Calculated properties

CoCu$_{2}$Se$_{3}$ (P$\bar{3}$m1) by r²SCAN+rVV10 => mass density 6.59 g/cm³, formation energy ΔE$_{cp}$ relative to the most competing phases 76 meV per atom, cohesive energy E$_{c}$ 3.78 eV per atom, DOS at the Fermi level 0.34 per eV per atom